Simulation summary

Crystal, Symmetry, System, Method, Remark, Highest-frequency Γ mode without LO–TO splitting [cm-1]
orthorhombic Sc3AlSi2, "Immm, orthorhombic", strained +3.38% in shear between [100] and [010], HSE06, without LO-TO splitting, 393
tetragonal AgGa4AlTe8, "P-42m, tetragonal", -, HSE06, without LO-TO splitting, 318
Mg2LaAg2, I4/mmm, -, PET-OMat-S (machine-learned potential), without LO-TO splitting, 258
rhombohedral CaCdZn2Te4, "R3m, rhombohedral", -, r²SCAN, without LO-TO splitting, 232
trigonal Rb3ClBr2, "P-3m1, trigonal", pressure: 0.5 GPa, LDA, without LO-TO splitting, 151
orthorhombic Y2MnCo2, "Immm, orthorhombic", -, GGA-PBEsol, without LO-TO splitting, 226
tetragonal GeSi2, "I41/amd, tetragonal", uniaxially strained by -1% along [100], r²SCAN, without LO-TO splitting, 496
cubic LiMgAs, "F-43m, cubic", -, GGA-PBEsol, without LO-TO splitting, 321
trigonal Ta2TiSi2C5, "P3m1, trigonal", -, PET-MAD-S 1.6 (machine-learned potential), without LO-TO splitting, 831
trigonal AlB2N3, "P3m1, trigonal", -, GGA-PBEsol, without LO-TO splitting, 1160
tetragonal Zn2GeSiAs4, "I-4, tetragonal", -, GGA-PBEsol, without LO-TO splitting, 379
tetragonal CaZrIr2, "P4/mmm, tetragonal", -, r²SCAN, without LO-TO splitting, 257
V10InGa, C2/m, "+2% biaxial strain in the (100) plane, other dimensions held", GGA-PBEsol, without LO-TO splitting, 321
rhombohedral Na3AuSe2, "R-3c, rhombohedral", -, GGA-PBEsol, without LO-TO splitting, 248
tetragonal Pd2AuCu3, "P4/mmm, tetragonal", -, GGA-PBEsol, without LO-TO splitting, 221
In2Al3P4Sb, R3m, "+2% biaxial strain in the (11-20) plane, other dimensions held", PET-OMat-S (machine-learned potential), without LO-TO splitting, 405
monoclinic Ca5VO6, "C2/m, monoclinic", uniaxially strained by -2% along [010], r²SCAN, not the ground state; without LO-TO splitting, 499
trigonal LaZr3Al8, "P3m1, trigonal", -, GGA-PBEsol, without LO-TO splitting, 456
monoclinic TlNbOBr4, "C2, monoclinic", strained +3.6% in shear between [010] and [100], rVV10, without LO-TO splitting, 646
orthorhombic BaCaBeSb2, "Cmc21, orthorhombic", pressure: 1.5 GPa, r²SCAN, without LO-TO splitting, 373
orthorhombic CsRbO2, "Imm2, orthorhombic", -, MACE-MPA-0 (machine-learned potential), without LO-TO splitting, 751
orthorhombic HgCu2Bi, "Pmmn, orthorhombic", -, HSE06, without LO-TO splitting, 184
rhombohedral In3GaSbAs3, "R3m, rhombohedral", -, r²SCAN, without LO-TO splitting, 248
monoclinic Au2PdCuIn2, "C2, monoclinic", -, GGA-PBEsol, without LO-TO splitting, 243